At the MACE-MPA-0 (machine-learned potential) level, La3YRh4 (Cm) shows a formation energy from the elements of -0.76 eV/atom.